DFT results

formula	case	method	remark	result
amorphous SiO2 with 4.1 OH per nm²	band of the bend of OH bonded to Si (mixed with the rock of CH2 bonded to C and N; rock of CH3 bonded to C; the 2nd highest in wavenumber of 3 such; 2 modes per cell) at the reacting site after the step O-H* + Hf(NEtMe)4 → O-Hf(NEtMe)3* + HNEtMe, 1.5 nm² cell	r2SCAN+rVV10	such values missed their lab check in r2SCAN+rVV10; one small patch, and a learned potential made the glass; the product may have lower forms	harmonic band position averaged over modes with intensities as weights 1164 cm^-1
H–Si(100)(2×1) with one Si–H bond per dimer atom	band of the Si-H stretch of SiH bonded to three Si (one mode per cell) at the reacting site after the step Si-H* + HfBr4 → Si-HfBr3* + HBr, 1.2 nm² surface cell	rev-vdW-DF2	the product may have lower forms	harmonic normal-mode frequency 2105 cm^-1